Calculated properties

Compound  Space group  lab value  Method  Result
K₃Bi₂InS₆  No. 164  -  r2SCAN+rVV10, harmonic  lowest zone-centre optical mode frequency calculated with r2SCAN (negative if imaginary) 28 1/cm; r2SCAN maximum zone-center phonon frequency without the nonanalytic correction 286 1/cm; minimum r2SCAN phonon frequency at cell-doubling zone-boundary points (negative if imaginary) 17 1/cm; r²SCAN minimum phonon frequency (negative if imaginary, otherwise set to 0) 0 1/cm; highest r2SCAN phonon frequency 290 1/cm; average phonon frequency (r2SCAN) 154 1/cm
Ti4Ag9C3  R-3m  -  a learned potential, Reuss's bound at 300 K, on a structure that the potential relaxed and DFT didn't  bulk modulus in the Reuss approximation at room temperature computed with a machine-learned force field 117.5 GPa
copper dichloride  No. 62  CuCl2 (C2/m): density 3.386 g/cm³ (anhydrous), cohesive energy 192.4 kcal/mol (298 K)  r2SCAN+rVV10  mass density 3.54 g cm⁻³; energy above the lowest-energy combination of other phases -153 meV per atom; cohesive energy 3.05 eV atom⁻¹
Y₆Bi₅Te₇  No. 21  -  r2SCAN+rVV10  E_form -1.25 eV atom⁻¹